Calculated properties

Q: What does DFT (PBEsol) give for the 8-formula-unit CaTiO3 perovskite supercell with 2 Na substituted for Ca and 2 Nb for Ti (one quasi-random cell, stress-free, space group P1, pseudocubic axes a ≤ b ≤ c, single domain at 0 K and fixed strain) (remark: the same calculation in r2SCAN+rVV10 missed its lab check; the perovskite cell's tilts and polarity may come from its cation order; the cell is polar, so this may be a frozen ferroelectric's response; r2SCAN+rVV10 overestimates undoped CaTiO3's permittivity)?
A: The effective k value along a over ±1 MV/cm is 135, the change in a-axis polarization from 0 to 1 MV/cm for the field polarity with the smaller response is 10.09 μC/cm2, the energy stored per unit volume at 1 MV/cm along a, in the less easily polarised sense is 4.46 J/cm³, the field-induced polarization along a at 1 MV/cm (softer sense) is 13.63 μC/cm2 and the capacitive energy density at an a-axis electric field of 1 MV/cm with the softer polarity is 5.72 J/cm³.

Task: estimate the r2SCAN meta-GGA result for transgranular (lattice) diffusion of In in fcc Ir (remark: this method missed its lab check).
Answer: diffusion activation energy Q, including any defect formation 3.94 eV

Q: What does r2SCAN meta-GGA give for a Ga atom (bonded to 5 O at 1.83 to 2.03 Å) in amorphous Ga2O3 (defect-free, quenched sample 5) (remark: such values missed their lab check; a learned potential made the glass)?
A: The quadrupole interaction constant C_Q of the ⁷¹Ga nucleus is 14.4 MHz and the electric field gradient asymmetry parameter is 0.83.

Task: estimate the r2SCAN meta-GGA result for an O atom (bonded to 2 In, 1 Ga and 1 Zn; to 1 In, 1 Ga and 1 Zn without the defect; 3.04 Å from the defect) at an O vacancy with one H 3.6 Å away (charge -1; as H on metal; the missing O was bonded to 2 In and 1 Zn; the metals nearest to the vacant site are Zn at 1.4 Å, Ga at 1.5 Å, In at 2.4 Å, Zn at 2.9 Å and Zn at 3.5 Å) in a-InGaZnO4 cooled at a rate of 3 × 10¹² K/s (remark: not checked against measurements; a learned potential made the glass; metals trap two of the electrons, and in HSE06 such forms are almost never as stable as charge +1; without the cell's charged background, about 0.2 eV higher per unit of positive charge; with the core hole its sign may differ).
Answer: initial-state O 1s core-level binding energy shift relative to the O average in the defect-free film -0.14 eV and initial-state oxygen 1s core-electron binding energy minus that of the same atom without the defect 0.40 eV

Q: What does HSE06 hybrid DFT give for Er on Pb's site in galena (PbS) (Fm-3m)?
A: The shortest Er–S bond length, q = +1 is 2.75 angstrom and the Er displacement from the ideal lattice site, charge state +1 is 0.00 angstrom.

Q: What does r2SCAN molecular dynamics give for one impact of a neutral 75 eV Ar atom on adsorbate-free Ru(0001) (incident along the normal, aimed at a point 0.1 Å from the highest Ru atom, on a line that passes 0.10 Å from Ru at the top and 1.48 Å from Ru 2.0 Å below the top, slab at 0 K, depths below the host's highest atom, negative above it) (remark: one trajectory, not a mean)?
A: The kinetic energy carried by the projectile 0.7 fs into the trajectory is 75.03 eV, the kinetic energy carried by the projectile 4.1 fs into the trajectory is 74.99 eV, the kinetic energy carried by the projectile 7.5 fs into the trajectory is 74.90 eV, the kinetic energy carried by the projectile 10.9 fs into the trajectory is 73.85 eV, the kinetic energy carried by the projectile 14.5 fs into the trajectory is 59.62 eV and the kinetic energy carried by the projectile 17.8 fs into the trajectory is 6.58 eV.

Q: What does r2SCAN with half a core hole give for an O atom (neighbours Ga at 1.82 Å (which has 4 O), Ga at 1.95 Å (4 O), Zn at 1.99 Å (4 O)) in amorphous ternary oxide containing gallium and zinc in a mole ratio of 5 to 1 (defect-free, quenched sample 6, 1 eV broadening, energy scale calibrated to ZnO's measured peak) (remark: such values missed their lab check; a learned potential made the glass)?
A: The O K-edge XANES onset energy at σ = 0.25 Mb is 532.23 eV, the center of gravity of the O K-edge absorption from 528 to 548 eV is 539.16 eV, the energy position of peak 1 of 4 in the O K-edge X-ray absorption near-edge structure is 534.9 eV, the hν at the 2nd of 4 O K-edge absorption maxima is 536.6 eV, the hν at O K-edge XAS peak 3 of 4 is 539.3 eV and the O K-edge XANES peak energy (peak 4 of 4) is 546.2 eV.

Q: What does r2SCAN meta-GGA give for Ar(i) in IrAl (Pm-3m, No. 221) (most stable site, Ar next to 4 Al and 2 Ir) (remark: the real crystal is probably full of vacancies, unlike this ideal one)?
A: The minimum Ar-Al distance is 2.14 angstrom, the minimum Ar-Ir distance is 2.21 angstrom and the separation of the argon atom from the closest ideal Ar-neighboring iridium lattice site is 1.67 angstrom.